Computed values

Calculations on the thermal ALD cycle Ni(CO)4 → purge → SiHCl3 → purge → H2 → purge for NiSi on the Ni/Si-terminated (111) surface of NiSi (doses: 10 Pa for 2 s then 100 Pa for 10 s then 100 Pa for 10 s, with 5 s purges) with a mean-field microkinetic model on rev-vdW-DF2 (worse than guessing on published processes) (remark: this model missed its lab check; growth from the precursor alone may be false; the model has no sink for the precursor's carbon, so any that stays limits growth; no growth of NiSi, with solid C favoured; that may be false, as this functional puts deposition too far uphill) yield a net Ni growth per cycle (100 °C) of 0.00 atoms/nm² and a net Si growth per cycle (100 °C) of 0.0077 atoms/nm².